Computed values

Compound, Space group, System, Theory, Remark, Result
Ba2CdS3, #62, "Sr_Ba (10-fold site), 1 out of 16", LDA, doubtful: it includes the strain energy of another functional's geometry, substitution energy E_sub 0.2 eV
Pd6SnSb2, #189, "neutral Sb_Pd (12-fold site), periodic cell with 27 atoms", r²SCAN+SOC, -, density of states N(E) averaged over approximately E_F ± 0.4 eV 0.378 states/eV per atom
Ba2HfS2Se2(100), #139, t_film = 9.8 Å, PBEsol, -, IP 4.6 eV
L12 Fe3Ge, -, "Ta_Ge, 1 out of 8", PBEsol, -, density of states N(E) averaged over approximately E_F ± 0.4 eV 0.917 states/eV per atom; spin polarization near E_F -46.49 %; total spin moment m_s of the cell 48.04 μ_B; highest spin magnetic moment among all atomic sites 2.155 μ_B
Sr2PdAg, #11, -, PBEsol, -, K_0 38 GPa
Ag2CdSiS3Se(010), #8, t_film = 3.9 Å, r²SCAN, -, electron affinity (EA) 3.5 eV
O1-NiO2, -, "Ru_Ni, 1 out of 9", PBEsol+DMFT, -, highest long-lived on-site d-electron moment in the paramagnetic (PM) phase 1.914 μ_B; max. d-shell μ_inst 2.389 μ_B
6H-SiC, P63mc, "Be substituting for Si (site 3 of 3), 1 in 24", r²SCAN+D3(BJ), -, substitution energy E_sub 4.0 eV
CaMgCu2P2(11-20), #164, t_film = 5.9 Å, HSE06, doubtful: it includes the strain energy of another functional's geometry, specific surface energy 1.0 J m-2
Ca3MgO4, #123, "neutral V_O (next to 2 Ca and 4 Mg), periodic cell with 32 atoms", r²SCAN, -, average nearest-neighbor outward relaxation at the defect site 0.042 Å; maximum host-atom displacement Δr_max 0.086 Å
Ga3Al2P4Sb(11-20), #160, t_film = 5.9 Å, SCAN+rVV10, -, IP 5.3 eV
CaMn2Bi2, #164, "neutral V_Bi, vs. pure elements, 30 atoms/cell", PBEsol, -, defect formation enthalpy ΔH_f 2.6 eV